rev-vdW-DF2 predicts that the reaction Al(Me-amd)(C2H5)2* → Al(C2H5)2* + Me-amd* on Al-terminated RuAl(100) (Me-amd: N,N'-dimethylacetamidinate) has a TS Al···N distance (bond cleavage) of 2.59 Å, a magnitude of the TS imaginary frequency with the slab atoms held fixed of 63 cm^-1, a Bader charge on the adsorbate in the transition state (net) of -1.61 e and a ZPE correction to the forward barrier of -0.04 eV.

rev-vdW-DF2 gives the reaction Al(N(CH3)2)F* → AlF* + N(CH3)2* on Al/Ni-terminated NiAl(110) a TS Al···N distance (bond cleavage) of 2.85 Å, a magnitude of the TS imaginary frequency with the slab atoms held fixed of 131 cm^-1, a Bader charge on the adsorbate in the transition state (net) of 0.04 e and a ZPE correction to the forward barrier of -0.04 eV.

rev-vdW-DF2 predicts that the decomposition of adsorbed Al(N(CH3)2)Br2 to adsorbed AlBr2 and N(CH3)2 fragments on the Al-terminated (110) surface of γ-TiAl has a TS Al···N distance (bond cleavage) of 3.25 Å, a magnitude of the TS imaginary frequency with the slab atoms held fixed of 81 cm^-1, a Bader charge on the adsorbate in the transition state (net) of -1.51 e and a ZPE correction to the forward barrier of -0.05 eV.

rev-vdW-DF2 predicts that the reaction AlH(iPr-amd)* → AlH* + iPr-amd* on Al-terminated θ-CuAl2(001) (iPr-amd: N,N'-diisopropylacetamidinate) (remark: the saddle has no imaginary mode on a rigid slab) has a TS Al···N distance (bond cleavage) of 3.14 Å and a ZPE correction to the forward barrier of -0.05 eV.

rev-vdW-DF2 gives the reaction AlH2(N(CH3)2)* → AlH2* + N(CH3)2* on Mo(110) a TS Al···N distance (bond cleavage) of 2.46 Å, a magnitude of the TS imaginary frequency with the slab atoms held fixed of 185 cm^-1, a Bader charge on the adsorbate in the transition state (net) of -0.32 e and a ZPE correction to the forward barrier of -0.04 eV.

rev-vdW-DF2 gives N(CH3)3 transfer from adsorbed AlH(N(CH3)3) to the Ir(111) surface (leaving adsorbed AlH) (remark: the barrier may be far too high, as the path may not begin at the reactant's lowest pose) a TS Al···N distance (bond cleavage) of 3.51 Å, a magnitude of the TS imaginary frequency with the slab atoms held fixed of 50 cm^-1, a Bader charge on the adsorbate in the transition state (net) of 1.37 e and a ZPE correction to the forward barrier of -0.09 eV.

rev-vdW-DF2 gives Al(N(CH3)2)3* → Al(N(CH3)2)2* + N(CH3)2* on the Al/Rh-terminated RhAl(110) surface a TS Al···N distance (bond cleavage) of 3.06 Å, a magnitude of the TS imaginary frequency with the slab atoms held fixed of 115 cm^-1, a Bader charge on the adsorbate in the transition state (net) of -0.21 e and a ZPE correction to the forward barrier of -0.02 eV.

rev-vdW-DF2 predicts that AlH(N(CH3)2)* → AlH* + N(CH3)2* on Al/Ir-terminated IrAl(110) (remark: the barrier may be far too high, as the path may not begin at the reactant's lowest pose) has a TS Al···N distance (bond cleavage) of 2.54 Å, a magnitude of the TS imaginary frequency with the slab atoms held fixed of 164 cm^-1, a Bader charge on the adsorbate in the transition state (net) of 0.61 e and a ZPE correction to the forward barrier of -0.03 eV.

rev-vdW-DF2 gives the reaction AlH(iPr-amd)* → AlH* + iPr-amd* on Al/Co-terminated CoAl(110) (iPr-amd: N,N'-diisopropylacetamidinate) (remark: a much lower path may exist; DFT didn't follow the whole path) a TS Al···N distance (bond cleavage) of 2.83 Å, a magnitude of the TS imaginary frequency with the slab atoms held fixed of 60 cm^-1, a Bader charge on the adsorbate in the transition state (net) of -0.29 e and a ZPE correction to the forward barrier of -0.04 eV.

rev-vdW-DF2 predicts that the reaction Al(CH3CH(CH2)CH3)(Me-amd)* → Al(CH3CH(CH2)CH3)* + Me-amd* on Al/Sc-terminated Al3Sc(111) (Me-amd: N,N'-dimethylacetamidinate) (remark: DFT didn't follow the whole path) has a TS Al···N distance (bond cleavage) of 1.98 Å, a magnitude of the TS imaginary frequency with the slab atoms held fixed of 110 cm^-1, a Bader charge on the adsorbate in the transition state (net) of -0.63 e and a ZPE correction to the forward barrier of 0.01 eV.

rev-vdW-DF2 gives Al(N(CH3)2)_ads → Al_ads + N(CH3)2_ads on Al3Ta(110) (Al termination) a TS Al···N distance (bond cleavage) of 2.88 Å, a magnitude of the TS imaginary frequency with the slab atoms held fixed of 110 cm^-1, a Bader charge on the adsorbate in the transition state (net) of -0.64 e and a ZPE correction to the forward barrier of -0.05 eV.

rev-vdW-DF2 predicts that the reaction Al(Me-amd)* → Al* + Me-amd* on Ru(10-11) (Me-amd: N,N'-dimethylacetamidinate) has a TS Al···N distance (bond cleavage) of 2.71 Å, a magnitude of the TS imaginary frequency with the slab atoms held fixed of 70 cm^-1, a Bader charge on the adsorbate in the transition state (net) of 0.76 e and a ZPE correction to the forward barrier of -0.01 eV.

rev-vdW-DF2 gives N(CH3)3 transfer from adsorbed AlH(N(CH3)3) to the Co(0001) surface (leaving adsorbed AlH) a TS Al···N distance (bond cleavage) of 3.41 Å, a magnitude of the TS imaginary frequency with the slab atoms held fixed of 56 cm^-1, a Bader charge on the adsorbate in the transition state (net) of 0.94 e and a ZPE correction to the forward barrier of -0.06 eV.

rev-vdW-DF2 gives the reaction Al(N(CH3)2)Cl2* → AlCl2* + N(CH3)2* on Al-terminated Al3Ti(110) a TS Al···N distance (bond cleavage) of 3.15 Å, a magnitude of the TS imaginary frequency with the slab atoms held fixed of 110 cm^-1, a Bader charge on the adsorbate in the transition state (net) of -1.44 e and a ZPE correction to the forward barrier of -0.05 eV.